Computed values

Compound	Space group	System	experimental value	Theory	Remark	Result
B3 MgSe	-	(110) biaxial strain, ε = -1.5%	-	PBEsol	-	lowest optical phonon frequency at Γ (imaginary shown as negative) 274.9 1/cm; lattice thermal conductivity at 300 K, averaged over x, y and z 17.27 W/(m K); κl,avg (300 K, no isotope scattering) 18.41 W/(m K)
CdI2-type NiO2	-	-	-	vdW-DF3-opt1	doubtful: it relaxed to a cell whose proportions differ from the given one's by over 8%	lowest optical phonon frequency at Γ (imaginary shown as negative) 498.5 1/cm
ZnZr2N	R3m	-	-	PBEsol	-	lowest optical phonon frequency at Γ (imaginary shown as negative) 112.8 1/cm
Sn5GeSi3C3	Cm	+2% biaxial strain in the (010) plane	-	CHGNet 0.3.0 (machine-learned potential)	-	lowest optical phonon frequency at Γ (imaginary shown as negative) -64.39 1/cm
Ti2Ru3Al	P4/mmm	+3.6% biaxial strain in the (001) plane	-	r2SCAN	-	lowest optical phonon frequency at Γ (imaginary shown as negative) 101.8 1/cm
tetragonal HgTl2SiSe4	I-42m	under +2.4% shear between [110] and [001]	-	r2SCAN	-	lowest optical phonon frequency at Γ (imaginary shown as negative) 20.94 1/cm
orthorhombic V2WTaS8	Pmm2	(010) biaxial strain, ε = +2.4%	-	rVV10	-	lowest optical phonon frequency at Γ (imaginary shown as negative) 22.38 1/cm
tetragonal NbK2F4	I4/mmm	-	-	r2SCAN	-	lowest optical phonon frequency at Γ (imaginary shown as negative) -94.24 1/cm
cubic perovskite TaKO3	-	uniaxial strain ∥ [001]: +2.4%, transverse dimensions constant	unstrained TaKO3 (Pm-3m): electronic permittivity = 4.592, refractive index = 2.2 (at 632.8 nm)	r2SCAN	-	lowest optical phonon frequency at Γ (imaginary shown as negative) -214.5 1/cm; mean electronic dielectric constant ε∞ 4.955; polarization-averaged long-wavelength refractive index 2.226; birefringence Δn (ne − no) 0.016
rhombohedral SnZnCuBa	R3m	-	-	HSE06	-	lowest optical phonon frequency at Γ (imaginary shown as negative) 58.07 1/cm
Ti3AlC	Pm-3m	+1.2% biaxial strain in the (001) plane	-	HSE06	-	lowest optical phonon frequency at Γ (imaginary shown as negative) 208.2 1/cm
orthorhombic AlAsO4	Cmmm	-	AlAsO4 (trigonal, P3121): refractive index = 1.596 (at 589.6 nm)	PBEsol	-	lowest optical phonon frequency at Γ (imaginary shown as negative) 165.8 1/cm; mean electronic dielectric constant ε∞ 4.105; lattice thermal conductivity at 300 K, averaged over x, y and z 47.91 W/(m K); κl,avg (300 K, no isotope scattering) 48.01 W/(m K); polarization-averaged long-wavelength refractive index 2.026
A15 PdV3	Pm-3n	-	-	PBEsol	-	lowest optical phonon frequency at Γ (imaginary shown as negative) 92.51 1/cm
tetragonal BiAgSr	I4_1md	under an applied pressure of 1 GPa	-	MACE-MPA-0 (machine-learned potential)	-	lowest optical phonon frequency at Γ (imaginary shown as negative) 31.75 1/cm
W	Pm-3n	+1.2% biaxial strain in the (110) plane	-	r2SCAN	-	lowest optical phonon frequency at Γ (imaginary shown as negative) 95.95 1/cm
monoclinic SnCaBa2Te4	P2/m	-	-	r2SCAN	-	lowest optical phonon frequency at Γ (imaginary shown as negative) 33.48 1/cm
tetragonal AuMoTiHf	P4mm	-	-	HSE06	-	lowest optical phonon frequency at Γ (imaginary shown as negative) 81.18 1/cm
trigonal PtHf2S6	P-3m1	-	-	rVV10	-	lowest optical phonon frequency at Γ (imaginary shown as negative) 21.90 1/cm
Hf2CrN3	Immm	-0.75% biaxial strain in the (001) plane	-	MACE-MPA-0 (machine-learned potential)	-	lowest optical phonon frequency at Γ (imaginary shown as negative) 108.8 1/cm
orthorhombic CuV	Cmmm	-	-	PBEsol	-	lowest optical phonon frequency at Γ (imaginary shown as negative) -80.92 1/cm
orthorhombic TaZrCo4Si4	Cmmm	(001) biaxial strain, ε = +1.6%	-	PET-MAD-S 1.6 (machine-learned potential)	-	lowest optical phonon frequency at Γ (imaginary shown as negative) 71.79 1/cm
gupeiite (Fe3Si)	-	uniaxially strained by -2.4% along [001]	-	r2SCAN	-	lowest optical phonon frequency at Γ (imaginary shown as negative) 235.5 1/cm
orthorhombic Be4HgSe4Te	Imm2	-	-	HSE06	-	lowest optical phonon frequency at Γ (imaginary shown as negative) 31.93 1/cm
cubic PtNi3N	Pm-3m	-	-	optB88-vdW	-	lowest optical phonon frequency at Γ (imaginary shown as negative) 122.5 1/cm
hexagonal AlAuNb	P-6m2	-	-	GAM	-	lowest optical phonon frequency at Γ (imaginary shown as negative) 81.22 1/cm
tetragonal La2Mg3Ba	P4/mmm	-	-	PBEsol	-	lowest optical phonon frequency at Γ (imaginary shown as negative) 60.13 1/cm
trigonal SnTiTe4	P3m1	biaxially strained by +1.5% in the (0001) plane, cell otherwise fixed	-	r²SCAN+rVV10	-	lowest optical phonon frequency at Γ (imaginary shown as negative) 15.71 1/cm
Ti2ZrZn	P4mm	-	-	MACE-MPA-0 (machine-learned potential)	-	lowest optical phonon frequency at Γ (imaginary shown as negative) 114.1 1/cm
tetragonal ScCaSe2	P4/mmm	-	-	PBEsol	-	lowest optical phonon frequency at Γ (imaginary shown as negative) 87.70 1/cm; phonon-limited basal-plane resistivity at 300 K 53.06 μΩ·cm; phonon resistivity ρph parallel to c at T = 300 K 27.22 μΩ·cm; electron-phonon coupling strength λ 0.593; electron mean free path at 300 K 4.904 nm
orthorhombic Ga3PdMg2	Pmm2	-	-	PBEsol	-	lowest optical phonon frequency at Γ (imaginary shown as negative) 30.87 1/cm
tetragonal Al2NiCo	P4/mmm	keeping the CoNiZn2 lattice	-	PBEsol	-	lowest optical phonon frequency at Γ (imaginary shown as negative) 174.6 1/cm
orthorhombic Al4Ga3InLa2	Amm2	uniaxially strained by +1.6% along [001]	-	r2SCAN	-	lowest optical phonon frequency at Γ (imaginary shown as negative) 74.89 1/cm